rhombohedral C2 Hf1 Nb1 [R-3m]
functional: r2SCAN
absorption cross section per unit volume of a small sphere in water from 400 to 700 nm: 12 μm²/μm³
absorption cross section per unit volume of a small sphere in water from 700 to 1350 nm: 12 μm²/μm³

orthorhombic Au1 Pd2 Ta1 [Pmmm]
functional: r2SCAN
absorption cross section per unit volume of a small sphere in water from 400 to 700 nm: 13 μm²/μm³
absorption cross section per unit volume of a small sphere in water from 700 to 1350 nm: 6.2 μm²/μm³